Calculated properties

Formula  Symmetry  Case  Functional  Remark  Result
amorphous Ga-Zn oxide (Ga:Zn = 1:1)  -  O atom (of a hydroxyl; neighbours Zn at 1.89 Å (which has 4 O), Zn at 1.98 Å (4 O); H at 0.970 Å; 0.97 Å from the defect) at interstitial H (charge -1; as a hydroxyl; nearest metals Zn at 2.4 Å, Zn at 2.4 Å, Zn at 2.6 Å, Zn at 2.7 Å and Zn at 3.2 Å)  HSE06 ΔSCF on r²SCAN geometries  a learned potential made the glass; metals trap two of the electrons; includes a lasting rearrangement of the glass; without the cell's charged background, about 0.2 eV higher per unit of positive charge  EB(O 1s) − ⟨EB(O 1s, defect-free film)⟩ 0.71 eV
a-In-Zn-O (cation ratio In:Zn = 1:1)  -  O atom (bonded to 2 In and 2 Zn; 3.09 Å from the defect) at an O vacancy holding one H (charge -1; as H on metal; the missing O was bonded to 1 In and 2 Zn; nearest metals Zn at 1.7 Å, Zn at 1.9 Å, In at 2.1 Å, Zn at 3.3 Å and Zn at 3.5 Å)  HSE06 on r²SCAN geometries  such values missed their lab check; a learned potential made the glass; it may ionize in a larger cell; metals trap two of the electrons, and in HSE06 such forms are almost never as stable as charge +1  NQCC C_Q for ¹⁷O -0.88 MHz
a single Ni adatom on Al(111) under 1.5% of biaxial compression  -  -  r²SCAN+rVV10  this method missed its lab check on metal adatoms  atomic adsorption energy with respect to the isolated atom (negative means binding) -3.806 eV
monoclinic HfO2  P21/c  Ca on Hf's site next to S on O's site, in its lowest form at each charge  r2SCAN  not checked against measurements  defect relaxation volume for q = 0 18.2 Å3; slope of the defect formation energy versus biaxial strain in the (001) plane (tensile positive) for charge state 0 -329 meV/%; strain derivative of the defect formation energy under uniaxial tension along [100], charge state 0 -225 meV/%
an intermediate of the gas-phase protolysis PtF6 + HI → PtF5I + HF  -  triplet, whose only reacting bonds are the old Pt-F and the new H-F  PW6B95-D3(BJ)//ωB97X-D3(BJ)  not checked against measurements; strong spin-orbit coupling is left out  enthalpy minus the summed enthalpies of the isolated reactants, all at 298 K -246.1 kJ mol⁻¹
wurtzite GaN  P63mc  In on Ga's site next to interstitial H, in its lowest form at each charge  r2SCAN  not checked against measurements  lowest eigenvalue of the elastic dipole tensor in charge state -1, with the Fermi level at the VBM (positive for lattice expansion) 11.3 eV; middle principal elastic dipole moment at charge -1, Fermi level at VBM (sign convention: positive expands the crystal) 12.2 eV; largest elastic dipole eigenvalue at charge -1, Fermi energy at the valence-band maximum (positive if the lattice expands) 17.7 eV
gas-phase reaction of Pt(CH3)2(COD) and SiCl4 yielding Pt(CH3)(COD)Cl and SiCl3CH3  -  cod: 1,5-cyclooctadiene  transition-state theory with Eckart tunneling on PBE0-D3(BJ)//ωB97X-D3(BJ)  not checked against measurements; part of the path wasn't followed, so the barrier may be higher  log10(k∞/cm³ molecule⁻¹ s⁻¹) at 100 °C -32.1; log10(k∞/cm³ molecule⁻¹ s⁻¹) at 200 °C -28.7; log10(k∞/cm³ molecule⁻¹ s⁻¹) at 300 °C -26.4; log10(k∞/cm³ molecule⁻¹ s⁻¹) at 400 °C -24.8
antimony cluster of 3 atoms on Ru(0001) precovered with a complete H layer in fcc threefold hollows  -  not reacted with the substrate  RPBE  the same calculation in r2SCAN+rVV10 missed its lab check  E(heaped or upright) − E(flat-lying) 1.55 eV
the reaction SiI2* → SiI* + I* on Si-terminated HfSi(210) (axes b < c < a)  -  -  optB88-vdW//rev-vdW-DF2  not checked against measurements  ΔEr (each adsorbed species calculated separately) -0.12 eV
amorphous In-Zn oxide (In:Zn = 2:1)  -  O atom (bonded to 2 In and 2 Zn; 3.75 Å from the defect) at an O vacancy holding one H (charge -1; as H on metal; the missing O was bonded to 2 In and 2 Zn; nearest metals Zn at 1.8 Å, In at 1.8 Å, Zn at 2.3 Å, In at 2.3 Å and Zn at 3.3 Å)  r2SCAN  not checked against measurements; a learned potential made the glass; the structure isn't a minimum in HSE06; it may ionize in a larger cell; metals trap two of the electrons, and in HSE06 such forms are almost never as stable as charge +1; without the cell's charged background, about 0.2 eV higher per unit of positive charge; with the core hole its sign may differ  initial-state chemical shift of the O 1s binding energy from its mean in the defect-free film -0.05 eV; O 1s binding energy shift without final-state effects, relative to the same atom in the absence of the defect -0.29 eV
hydroxylated α-Al2O3 (0001) facet with bridge-bonded OH at a surface concentration of 15.3/nm²  -  C atom (in a molecule with no bond to the surface; bonded to 2 H, O and C) of intact adsorbed SiMe3(OEt), adsorbed at an areal density of 0.73/nm²  PBEsol ΔSCF on r²SCAN+rVV10 geometries  not checked against measurements  core-level C 1s binding-energy shift (relative to C bonded to 2 H, O and C in gaseous SiMe3(OEt)) -0.82 eV
SiCl4 on Rh(100)  -  -  detailed balance with unit sticking on rev-vdW-DF2  this method missed its lab check on binding energies  log10 of the rate constant for desorption in s⁻¹ at 200 °C 9.7; log10 of the rate constant for desorption in s⁻¹ at 300 °C 10.6; log10 of the rate constant for desorption in s⁻¹ at 400 °C 11.3